## Rh(111) (clean surface), C atom (in CH3; bonded to 3 H, and to 2 Rh of the surface) of reacted AlMe2Cl (split into CH3AlCl (on Rh) and CH3 (on Rh)), adsorption density 1.01 nm⁻²
RPBE ΔSCF on r²SCAN+rVV10 geometries results
remark: its lab check passed, but had no case like this; other products may be lower
C 1s BE (vs. EF, one-point calibration to experiment): 283.86 eV

## B3-type AlN with cation-site occupancies of 4.17% Sr and 4.17% Sn, zero external stress, random alloy modelled by one Al44Sr2Sn2N48 SQS
LDA results
remark: the same calculation in HSE06 missed its lab check
calculated band-gap energy (counting any defect levels): 1.76 eV

## Bi2Ni [C2/m, #12], r2SCAN-optimized geometry with lattice parameters b < c < a
r²SCAN + Boltzmann transport with a constant mean free path results
remark: not checked against measurements
transverse orbital magnetoresistance Δρ/ρ at Bλ = 100 T nm (averaged over three axes): 2.1 %
transverse orbital magnetoresistance Δρ/ρ at Bλ = 1000 T nm (averaged over three axes): 59 %
ordinary (orbital) longitudinal magnetoresistance averaged over three axes at a field–mean-free-path product of 100 T nm: 1.1 %
ordinary (orbital) longitudinal magnetoresistance averaged over three axes at a field–mean-free-path product of 1000 T nm: 26 %

## hcp MoH
rev-vdW-DF2 results
d_min(H-H): 2.372 Å
d_min(H-Mo): 2.059 Å
d_min(Mo-Mo): 2.909 Å

## tetragonal (P42/nmc) phase of ZrO2 doped with Ca on 3.12% of cation sites, with 1.56% of the O sites vacant for charge compensation, lattice-matched to the polar phase's (111) plane under -2% biaxial strain, own minimum-energy orientation, cation disorder from a single Zr31CaO63 SQS
r²SCAN+rVV10 results
remark: not checked against measurements
smallest of the three pseudocubic lattice parameters: 5.078 Å
median of the three pseudocubic lattice parameters: 5.079 Å
maximum pseudocubic lattice parameter: 5.192 Å

## polar orthorhombic Pca2₁ Hf0.5Zr0.5O2 with La on an Hf site paired with a vacant O site at the 180° domain wall on (100), with the tetragonal pattern reversed and the polar layers in register, cations ordered in planes that alternate along c, charge +1, defect at (0, 0, 0) and (-0.25, -0.25, 0.25) of the non-polar parent's cell, 3-fold O site, one defect per 51 Å² of wall, wall moving with oxygen crossing the cation plane
LDA on r²SCAN+rVV10 geometries results
remark: not checked against measurements
domain-wall motion barrier without the defect, for the same wall area: 0.138 eV

## Ru(0001)-(2×2) with 0.25 ML of O in hcp sites, surface Ru atom (bonded to H, O and 9 Ru; 1.1 Å below the adsorbate-free surface's top heavy atom; one of 2 alike) beside reacted SiH2Cl2 (split into ClHSi (on O and Ru), H (on Ru) and Cl (on Ru)), adsorption density 0.99 nm⁻²
r²SCAN on r²SCAN+rVV10 geometries results
remark: other products may be lower
Ru Bader charge (ground state): 0.29 e
Ru Bader charge (core-hole state, incl. hole charge): -0.03 e

## indium(III) arsenide, B incorporated on the As sublattice, in the q = -2 charge state
r²SCAN results
distance between B and its 4 nearest In neighbours: 2.28 Å

## solid Ni(C12H28NP2SeTe)2 (C12H28NP2SeTe has SMILES CC(C)P(=[Se])(N=P([Te-])(C(C)C)C(C)C)C(C)C), molecular crystal, SG P-1, 1 f.u./primitive cell
rev-vdW-DF2 results
mass per unit volume: 1.818 g/cm3
lowest optical phonon frequency at Γ: 33 cm^-1

## MoP [P-6m2], free-standing 0.49 nm thick (11-20) film, 3 atomic layers
PBEsol on rescaled r²SCAN geometries results
remark: not checked against measurements
E − E_bulk per atom at 0 K: 0.940 eV atom⁻¹
surface excess energy based on nominal area at 0 K: 2.57 J m-2

## clean Si(001)-(2×1) with a top layer of Ge, reaction C (adatom) + Ge (top layer) → C (top layer) + Ge (adatom) (an adatom's exchange into the top layer), cell cross-section 2.36 nm² parallel to the surface
rev-vdW-DF2//r²SCAN+rVV10 results
remark: not checked against measurements
Ea: 0.84 eV
reverse reaction barrier: 2.06 eV

## YNiGa2 [Cmcm], r2SCAN structure, axes a < c < b
LAK results
specific Sharvin conductance, (001) plane: 0.314 ×10¹⁵ S/m²
specific Sharvin conductance, (100) plane: 0.532 ×10¹⁵ S/m²
specific Sharvin conductance, (010) plane: 0.336 ×10¹⁵ S/m²
specific Sharvin conductance, (110) plane: 0.517 ×10¹⁵ S/m²
specific Sharvin conductance, (101) plane: 0.493 ×10¹⁵ S/m²
specific Sharvin conductance, (011) plane: 0.364 ×10¹⁵ S/m²

## the aqueous cleavage of the Si-N bond of Si(NHSiH3)(OSiH3)(OH)-NHSiH3 (a cluster model of silicon oxynitride) by water, 3 further explicit waters, in pure water, an alternative to the lowest path found, associative path
LC-ωPBE-D3(BJ)/SMD//B3LYP-D4 results
remark: this method missed its lab check; ωB97M-V's Si-N barriers are far below those from measured etch rates
activation free energy at 25 °C (largest rise from the reactants or any earlier minimum): 84.6 kJ/mol

## alpha-quartz silicon dioxide [P3_221, #154], S–H defect pair (S(O)–H(i)), charge -1, C1 symmetry, local vibrational mode: the only one, mainly a stretch of Si-H
HSE06 at r²SCAN's lattice results
ν_harm: 2235 cm^-1

## Al_Ti substitutional defect in the Ti3AlC(001)/m-HfO2(001)/Ti3AlC(001) heterostructure, 7.5×10¹³ cm⁻² in the electrode's outermost atomic plane at interface 1, on a site with bonds to 4 Al, 1 C and 1 O
LAK results
remark: one site in one model; not checked against measurements
defect formation energy, Fermi level at that of the electrode, fcc Al and hcp Ti references: 1.05 eV

## the reaction CHNH* → CH* + NH* on Co(0001)
RPBE//rev-vdW-DF2 results
remark: the saddle has no imaginary mode on a rigid slab
Ea from the adsorbed reactant: 0.85 eV

## polar Pca2₁ phase of HfO2 with 3.12 cat.% Mg and compensating vacancies on 1.56% of O sites, single-domain (111) epitaxial film at +2% in-plane biaxial strain, single Hf31MgO63 SQS, 1 ∥ long axis, 3 ∥ polarization defined relative to the fluorite phase
LDA results
remark: not checked against measurements
elastic stiffness coefficient c11 (Voigt notation): 338 GPa
elastic stiffness coefficient c22 (Voigt notation): 388 GPa
elastic stiffness coefficient c33 (Voigt notation): 390 GPa
elastic stiffness coefficient c23 (Voigt notation): 124 GPa
elastic stiffness coefficient c13 (Voigt notation): 101 GPa
elastic stiffness coefficient c12 (Voigt notation): 127 GPa

## non-crystalline In–Ga–Zn oxide with [In]:[Ga]:[Zn] = 3:1:2, O atom (neighbours In at 2.05 Å (which has 4 O), In at 2.13 Å (6 O), In at 2.16 Å (5 O); 2.76 Å from the defect) at an O vacancy (charge +1; the missing O was bonded to 2 In and 1 Ga; nearest metals In at 1.9 Å, In at 2.1 Å, Ga at 2.3 Å, In at 3.3 Å and In at 3.7 Å)
r²SCAN results
remark: not checked against measurements; a learned potential made the glass; it may ionize in a larger cell; this form is never the stable one in HSE06
Fermi contact coupling A_iso of ¹⁷O: -46.2 MHz
¹⁷O hyperfine tensor eigenvalue closest to zero: -35.8 MHz
principal ¹⁷O HFCC (middle in magnitude): -36.3 MHz
largest-magnitude principal component of the oxygen-17 hyperfine interaction: -66.6 MHz

## tetragonal HfO2 (P42/nmc) with cation sites 12.5% occupied by W and 6.25% vacant as charge compensation, zero external stress, random alloy modelled by one Hf26W4O64 SQS
r²SCAN+rVV10 results
remark: the tetragonal cell is distorted, and is tetragonal only on average
effective CN of W: 5.5
average bond length of W: 1.897 Å
effective CN of Hf: 6.7
average bond length of Hf: 2.135 Å
effective CN of O: 3.0
average bond length of O: 2.085 Å

## bixbyite In2O3 [Ia-3], Sb on In's site, S6-symmetric In site, charge +2
r²SCAN results
distance between Sb and its 6 nearest O neighbours: 2.01 Å
Sb–O bond-stretching force constant (6 nearest O neighbours): 9.1 eV/Å²

## Mo(110) with 0.9 I per nm² on its terrace, etch step *Mo + *I → MoI(g) (the Mo is an adatom, and takes I from the terrace), 1.12 nm² cell
r²SCAN+rVV10 results
remark: not checked against measurements
Ea: 0.29 eV
reverse reaction barrier with the products still adsorbed: 0.14 eV

## amorphous Si-O-C network in which 9% of the atoms are C and none are H (model stoichiometry Si42C10O64), reaction Si-C + H2 → Si-H + H-C of one molecule with one Si-C bond, single site chosen for low TS energy, bond length: 2.05 Å, attacked Si coordination: 2 O + 2 C, leaving C coordination: 4 Si, angles to the bond at that C: 100°, 101°, 113°
r²SCAN+rVV10 results
remark: this method missed its lab check on reaction energies; the glass is a bond-switching model
ΔrE relative to the infinitely separated molecule and glass, negative if exoergic: -0.21 eV

## amorphous In-Ga-Zn oxide (In:Ga:Zn = 4:2:3), Zn atom (neighbours O at 1.88, 2.00, 2.03 and 2.03 Å; nearest metal Zn at 2.74 Å), defect-free, quenched sample 2
HSE06 ΔSCF on r²SCAN geometries results
remark: not checked against measurements; a learned potential made the glass
Zn 2p core-level shift (CLS) from the mean Zn binding energy in the pristine film: 0.25 eV

## non-crystalline In–Ga–Zn oxide with [In]:[Ga]:[Zn] = 2:3:1, O atom (bonded to 1 In, 1 Ga and 1 Zn; 3.34 Å from the defect) at interstitial H (charge -1; as a hydroxyl; nearest metals Ga at 2.5 Å, In at 2.5 Å, Ga at 2.6 Å, Ga at 3.0 Å and Ga at 3.0 Å)
LAK on r²SCAN geometries results
remark: such values missed their lab check; a learned potential made the glass; it may ionize in a larger cell; metals trap two of the electrons, and in HSE06 such forms are almost never as stable as charge +1; the sign means little, as η is near 1
nuclear quadrupole coupling constant C_Q of ¹⁷O: 3.39 MHz

## amorphous InGaZnO4, O atom (bonded to 1 In, 1 Ga and 2 Zn at 1.94 to 2.21 Å), defect-free, quenched sample 6
r²SCAN results
remark: such values missed their lab check; a learned potential made the glass
nuclear quadrupole coupling constant C_Q of ¹⁷O: -3.34 MHz
quadrupolar asymmetry parameter ηQ: 0.74

## gas-phase dissociative electron attachment e⁻ + tBuOH → tBu + OH⁻, parent molecule: tert-butanol
PBE0-D3(BJ)//ωB97X-D3(BJ) results
remark: not checked against measurements
thermochemical threshold Eth(0 K): 2.25 eV

## zincblende aluminium phosphide [F-43m, #216], H incorporated on the P sublattice, charge q = 0, off-site relaxation of H, quasi-interstitial beside the vacant site
r²SCAN + T-matrix and Boltzmann transport results
remark: this method missed its lab check
lattice heat conductivity for 1 × 10¹⁷ defects per cubic centimetre at 300 K: 105 W m⁻¹ K⁻¹
phonon heat conductivity for 1 × 10¹⁸ defects per cubic centimetre at 300 K: 102 W m⁻¹ K⁻¹
phonon contribution to the thermal conductivity at 300 K with 1 × 10¹⁹ defects per cm³: 82.5 W m⁻¹ K⁻¹
κph (T = 300 K, N_def = 1 × 10²⁰ cm⁻³): 38.5 W m⁻¹ K⁻¹
phononic thermal conductivity at 300 K with 1 × 10²¹ defects per cubic centimetre: 12.4 W m⁻¹ K⁻¹

## Ru(EtCp)2 adsorbed on TiN(111), with a full layer of NH in the places of the next N, not dissociated, surface concentration 0.68E14 cm-2
rev-vdW-DF2 results
remark: not checked against measurements; an idealized termination
Ead (negative values indicate attraction to the surface): -0.80 eV

## amorphous Ga-Zn mixed oxide with a molar Ga-to-Zn ratio of 1:2, metal with a share of the trapped electrons at interstitial H (charge -1; with two electrons trapped on metals)
r²SCAN ΔSCF results
remark: not checked against measurements; a learned potential made the glass; some sites may ionize in a larger cell; some sites include a lasting rearrangement of the glass; most sites are probably less stable than at charge +1
1σ spread of the Ga 2p core-level binding-energy shift over 5 sites where that atom is Ga: 0.24 eV
1σ spread of the Zn 2p core-level binding-energy shift over 9 sites where that atom is Zn: 0.26 eV

## an adatom of Ni on free-standing monolayer 1T-ZrS2
r²SCAN+rVV10 results
remark: not checked against measurements
E_f(q = 0), μ_Ni = μ(fcc Ni): 0.34 eV

## non-crystalline In–Ga–Zn oxide with [In]:[Ga]:[Zn] = 1:1:2, Zn atom (neighbours O at 1.89, 1.91 and 1.98 Å; H at 1.67 Å; nearest metal Zn at 3.06 Å; 1.67 Å from the defect) at interstitial H (charge -1; as H on metal; nearest metals Zn at 1.7 Å, In at 1.9 Å, Zn at 2.7 Å, Ga at 2.9 Å and Zn at 3.4 Å)
r²SCAN results
remark: such values missed their lab check; a learned potential made the glass; usually not the lowest form at this charge; includes a lasting rearrangement of the glass
⁶⁷Zn quadrupole coupling C_Q (eQV_zz/h): 34.1 MHz
quadrupolar asymmetry parameter ηQ: 0.74

## AlMe2Cl adsorbed on hydroxylated wurtzite ZnO(0001), with 5.6 bridging OH per nm², coverage 0.92 per nm², intact
rev-vdW-DF2//r²SCAN+rVV10 results
remark: not checked against measurements; the slab has an unscreened polarization field; at best metastable, as a reacted form is lower in r2SCAN+rVV10; a bond of the surface opens
adsorption energy referenced to half a gas-phase [AlMe2Cl]2 molecule: -2.14 eV